## gaseous Os(OH)3⁺, triplet, cation of: trihydroxoosmium
PBE0-D3(BJ)//ωB97X-D3(BJ) results
remark: the singlet is spin-contaminated, so the true gap is probably about twice this
ΔE_elec(singlet − triplet): 0.36 eV

## gaseous W(CO)2, name: dicarbonyltungsten
B2GP-PLYP-D3(BJ)//ωB97X-D3(BJ) results
remark: the singlet is spin-contaminated, so the true gap is probably about twice this
ΔE_elec(singlet − triplet): 0.31 eV

## gaseous IrF6⁺, triplet, cation of: iridium hexafluoride
r²SCAN-D4//ωB97X-D3(BJ) results
remark: the singlet is spin-contaminated, so the true gap is probably about twice this
ΔE_elec(singlet − triplet): 0.20 eV

## gaseous MoOClBr, name: bromochlorooxomolybdenum
B2GP-PLYP-D3(BJ)//ωB97X-D3(BJ) results
remark: the singlet is spin-contaminated, so the true gap is probably about twice this
ΔE_elec(singlet − triplet): 0.26 eV

## gaseous MnO2Cl, name: chlorodioxomanganese
B2GP-PLYP-D3(BJ)//ωB97X-D3(BJ) results
remark: the singlet is spin-contaminated, so the true gap is probably about twice this; a ground state's spin is unsure; spin-contaminated
ΔE_elec(singlet − triplet): -0.93 eV

## gaseous MoOF3⁻, triplet, anion of: trifluorooxomolybdenum
B2GP-PLYP-D3(BJ)//ωB97X-D3(BJ) results
remark: the singlet is spin-contaminated, so the true gap is probably about twice this
ΔE_elec(singlet − triplet): 0.31 eV

## gaseous Mo(NtBu)2, name: bis(tert-butylimido)molybdenum
r²SCAN-D4//ωB97X-D3(BJ) results
remark: the singlet is spin-contaminated, so the true gap may differ much; a ground state's spin is unsure
ΔE_elec(singlet − triplet): 0.06 eV

## gaseous WF4(OH)⁻, triplet, anion of: tetrafluoro(hydroxo)tungsten
B2GP-PLYP-D3(BJ)//ωB97X-D3(BJ) results
remark: the singlet is spin-contaminated, so the true gap may differ much; a ground state's spin is unsure
ΔE_elec(singlet − triplet): 0.19 eV

## gaseous Zr(NMe2)⁺, triplet, rearranged, cation of: (dimethylamido)zirconium
B2GP-PLYP-D3(BJ)//ωB97X-D3(BJ) results
remark: the singlet is spin-contaminated, so the true gap is probably about twice this
ΔE_elec(singlet − triplet): 0.21 eV

## gaseous MoOCl⁻, triplet, anion of: chlorooxomolybdenum
ωB97M-V//ωB97X-D3(BJ) results
remark: the singlet is spin-contaminated, so the true gap is probably about twice this; a ground state's spin is unsure
ΔE_elec(singlet − triplet): 0.36 eV

## gaseous TaCl(OMe)⁻, triplet, anion of: chloro(methoxo)tantalum
B2GP-PLYP-D3(BJ)//ωB97X-D3(BJ) results
remark: the singlet is spin-contaminated, so the true gap is probably about twice this; a ground state's spin is unsure
ΔE_elec(singlet − triplet): 0.21 eV

## gaseous TaF(NH2)⁻, triplet, anion of: amidofluorotantalum
ωB97M-V//ωB97X-D3(BJ) results
remark: the singlet is spin-contaminated, so the true gap is probably about twice this; a ground state's spin is unsure
ΔE_elec(singlet − triplet): 0.33 eV

## gaseous W(CO)2(NH3), name: amminedicarbonyltungsten
B2GP-PLYP-D3(BJ)//ωB97X-D3(BJ) results
ΔE_elec(singlet − triplet): 0.08 eV

## gaseous ReS2⁻, triplet, anion of: rhenium disulfide
ωB97M-V//ωB97X-D3(BJ) results
remark: the singlet is spin-contaminated, so the true gap is probably about twice this
ΔE_elec(singlet − triplet): 0.37 eV

## gaseous RhF(NH2)⁻, triplet, anion of: amidofluororhodium
r²SCAN-D4//ωB97X-D3(BJ) results
remark: the singlet is spin-contaminated, so the true gap is probably about twice this
ΔE_elec(singlet − triplet): 0.38 eV

## gaseous RuH2F2, name: difluorodihydridoruthenium
B2GP-PLYP-D3(BJ)//ωB97X-D3(BJ) results
remark: the singlet is spin-contaminated, so the true gap is probably about twice this
ΔE_elec(singlet − triplet): 0.43 eV

## gaseous Ni(NMe2)⁺, triplet, cation of: (dimethylamido)nickel
r²SCAN-D4//ωB97X-D3(BJ) results
remark: the singlet is spin-contaminated, so the true gap is probably about twice this
ΔE_elec(singlet − triplet): 0.20 eV

## gaseous ReI4⁺, triplet, cation of: rhenium tetraiodide
PBE0-D3(BJ)//ωB97X-D3(BJ) results
remark: the singlet is spin-contaminated, so the true gap is probably about twice this
ΔE_elec(singlet − triplet): 0.25 eV

## gaseous ScCp2⁻, triplet, anion of: bis(cyclopentadienyl)scandium
B2GP-PLYP-D3(BJ)//ωB97X-D3(BJ) results
remark: the singlet is spin-contaminated, so the true gap is probably about twice this; a ground state's spin is unsure; more diffuse functions might bind the anion more; the ion is at best metastable
ΔE_elec(singlet − triplet): 0.05 eV

## gaseous NiCl⁻, triplet, anion of: nickel monochloride
PBE0-D3(BJ)//ωB97X-D3(BJ) results
remark: the singlet is spin-contaminated, so the true gap is probably about twice this; a ground state's spin is unsure
ΔE_elec(singlet − triplet): 0.15 eV

## gaseous MoCp(NH2), name: amido(cyclopentadienyl)molybdenum
B2GP-PLYP-D3(BJ)//ωB97X-D3(BJ) results
remark: the singlet is spin-contaminated, so the true gap is probably about twice this
ΔE_elec(singlet − triplet): 0.23 eV

## gaseous Cu(OH)2⁺, triplet, cation of: dihydroxocopper
r²SCAN-D4//ωB97X-D3(BJ) results
remark: the singlet is spin-contaminated, so the true gap is probably about twice this
ΔE_elec(singlet − triplet): 0.16 eV

## gaseous Mo(EtCp)(CO)⁻, triplet, anion of: carbonyl(ethylcyclopentadienyl)molybdenum
B2GP-PLYP-D3(BJ)//ωB97X-D3(BJ) results
remark: the singlet is spin-contaminated, so the true gap may differ much; a ground state's spin is unsure; spin-contaminated; an electronic state is unsure
ΔE_elec(singlet − triplet): -0.06 eV

## gaseous Mo(EtCp)(CO)⁺, triplet, cation of: carbonyl(ethylcyclopentadienyl)molybdenum
PBE0-D3(BJ)//ωB97X-D3(BJ) results
remark: the singlet is spin-contaminated, so the true gap may differ much
ΔE_elec(singlet − triplet): 0.33 eV

## gaseous Mo(NtBu)Cl⁺, triplet, cation of: (tert-butylimido)chloromolybdenum
r²SCAN-D4//ωB97X-D3(BJ) results
remark: the singlet is spin-contaminated, so the true gap is probably about twice this
ΔE_elec(singlet − triplet): 0.27 eV

## gaseous NiH(acac), name: (acetylacetonato)hydridonickel
r²SCAN-D4//ωB97X-D3(BJ) results
remark: the singlet is spin-contaminated, so the true gap may differ much
ΔE_elec(singlet − triplet): 0.31 eV

## gaseous SbBr2⁻, triplet, anion of: antimony dibromide
r²SCAN-D4//ωB97X-D3(BJ) results
remark: a ground state's spin is unsure
ΔE_elec(singlet − triplet): 0.16 eV

## gaseous IrCl(CO), name: carbonylchloroiridium
r²SCAN-D4//ωB97X-D3(BJ) results
remark: the singlet is spin-contaminated, so the true gap is probably about twice this
ΔE_elec(singlet − triplet): 0.24 eV

## gaseous TaF2⁺, triplet, cation of: tantalum difluoride
ωB97M-V//ωB97X-D3(BJ) results
remark: the singlet is spin-contaminated, so the true gap is probably about twice this
ΔE_elec(singlet − triplet): 0.17 eV

## gaseous Zr(OEt)⁻, triplet, anion of: ethoxozirconium
ωB97M-V//ωB97X-D3(BJ) results
remark: the singlet is spin-contaminated, so the true gap is probably about twice this
ΔE_elec(singlet − triplet): 0.31 eV

## gaseous IrCl2Br2⁻, triplet, anion of: dibromodichloroiridium
r²SCAN-D4//ωB97X-D3(BJ) results
remark: the singlet is spin-contaminated, so the true gap is probably about twice this
ΔE_elec(singlet − triplet): 0.22 eV

## gaseous Sn(hmds)⁻, triplet, anion of: (bis(trimethylsilyl)amido)tin
B2GP-PLYP-D3(BJ)//ωB97X-D3(BJ) results
remark: the singlet is spin-contaminated, so the true gap is probably about twice this
ΔE_elec(singlet − triplet): 0.22 eV